First-principles data

[r²SCAN+rVV10] amorphous Ge34Sb12Te54 (remark: a learned potential made the glass): density = 5.617 g/cm³, Young's modulus = 25.5 GPa, mean coordination = 2.84, mean bond length = 2.765 Å, formation energy = 0.0483 eV/atom
[r²SCAN with HSE06's shift] glassy SiBTiOx (Si:B:Ti = 55:24:21) (remark: a learned potential made the glass): calculated Tauc gap = 5.01 eV, refractive index at 633 nm = 1.606